{"compound": "trigonal VMoS2Se2", "space_group": "#156", "system": "pressurized to 4 GPa", "method": "optB86b-vdW", "DOS near EF (about ±0.2 eV) [states/eV per atom]": 0.355, "spin polarization P close to the Fermi level [%]": -34.42, "maximum atom-resolved spin moment [μB]": 0.640}
{"compound": "CuAu-ordered AlGaAs2", "system": "(100) biaxial strain, ε = -2.25%", "method": "DD-r²SCANH", "calculated lowest direct bandgap [eV]": 1.760}
{"compound": "C15 Co2Ti", "space_group": "#227", "method": "SG4", "remark": "without LO-TO splitting", "maximum zone-center phonon frequency (no LO-TO splitting) [cm^-1]": 392}
{"compound": "orthorhombic AlGa2NSb2", "space_group": "#44", "method": "LDA", "DOS near EF (about ±0.2 eV) [states/eV per atom]": 0.126}
{"compound": "tetragonal Ni2CaSrSi2", "space_group": "#99", "method": "rSCAN", "DOS near EF (about ±0.4 eV) [states/eV per atom]": 0.668}
{"compound": "Y2Fe4SnSi3", "space_group": "Amm2", "method": "PET-OMat-S (machine-learned potential)", "V/N [A^3/atom]": 16}
{"compound": "In4NAs3", "space_group": "P3m1", "system": "at 1.5 GPa", "method": "r²SCAN", "DOS near EF (about ±0.2 eV) [states/eV per atom]": 0.072}
{"compound": "orthorhombic Sc3MgO", "space_group": "#47", "method": "HSE06", "θD from elastic constants [K]": 497.4}